According to hybrid DFT (HSE06), the IrNi5Zn4(110) surface [P4/mmm, tetragonal] (film thickness 7.4 Å) has an E_vac − E_F of 4.63 eV.
According to DFT (LDA), La3Ni4Ga2 [C2/m, monoclinic] has an average DOS within approximately ±0.4 eV of the Fermi level of 0.800 states/eV per atom.